{"compound": "a regular Ge-Ge bond near the interface of GeO2 on Ge(001)", "system": "0.8 Å into the Ge from interface 2, at a site bonded to 3 Ge + 1 O", "method": "HISS", "remark": "one site in one model; shallow levels aren't counted", "charge state stable for all Fermi levels in the Ge band gap [e]": 0.00}